Calculated properties

According to r²SCAN ΔSCF on r²SCAN+rVV10 geometries, a surface Zn atom (bonded to 3 O, and to N of the adsorbate; 1.3 Å below the adsorbate-free surface's top heavy atom; one of 3 alike) beside the adsorbed product of the step OH* + N2H4 → NHNH2* + H2O on hydroxylated wurtzite ZnO(0001) surface with 5.6 OH per nm² in bridge sites (coverage 0.92 per nm²) (remark: the slab has an unscreened polarization field; the product may have lower forms) has a final-state component of the Zn 2p3/2 CLS (referenced to the substrate line) of 0.06 eV.